Simulation summary

DFT-r2SCAN run on TiV2Mo3B4 (122) surface (space group Amm2) finished: surface energy γ = 3.22 J m-2
DFT-r2SCAN run on Fe7Co (01-15) surface (space group R-3m) finished: surface energy γ = 2.67 J m-2
r²SCAN+rVV10 run on CuAsTe (201) surface (space group Pnma) (remark: perhaps lowered by a distortion) finished: surface energy γ = 0.52 J m-2
DFT-r2SCAN run on Ni2B (321) surface (space group I4/mcm), no spin finished: surface energy γ = 2.55 J m-2
DFT-r2SCAN run on Cs2LiGa3F12 (0001) surface (space group R-3m) finished: surface energy γ = 0.36 J m-2
DFT-r2SCAN run on cubic CaTiO3 (110) surface (space group Pm-3m) (remark: perhaps lowered by a distortion) finished: surface energy γ = 3.49 J m-2
DFT-r2SCAN run on CaBi2Ta2O9 (105) surface (space group I4/mmm) finished: surface energy γ = 0.91 J m-2
DFT-r2SCAN run on alpha-CsCl (110) surface (space group Pm-3m) finished: surface energy γ = 0.19 J m-2
DFT-r2SCAN run on Y2MnFeO6 (111) surface (space group P21/c) finished: surface energy γ = 1.20 J m-2
DFT-r2SCAN run on CdZnSeS (space group R3m), (01-18) surface finished: surface energy γ = 0.34 J m-2
DFT-r2SCAN run on Zr2Se (310) surface (space group Pnnm) finished: surface energy γ = 1.36 J m-2
r²SCAN+D4 run on YB (01-18) surface (space group R-3m) finished: surface energy γ = 1.27 J m-2
DFT-r2SCAN run on TbHTe (space group P-6m2), (11-20) surface finished: surface energy γ = 0.86 J m-2
DFT-r2SCAN run on Pd2InTe (10-10) surface (space group P-6m2) finished: surface energy γ = 0.76 J m-2
DFT-r2SCAN run on fluorcaphite (SrCa4(PO4)3F), (10-11) surface finished: surface energy γ = 0.92 J m-2
DFT-r2SCAN run on lithiotantite (LiTa3O8), (001) surface finished: surface energy γ = 0.95 J m-2